Computed values

* Sr2RuRhSi2 (P-4m2), neutral B interstitial, 24-atom cell: LDA electronic DOS in a window of about ±0.4 eV centered on the Fermi energy 0.473 states/eV per atom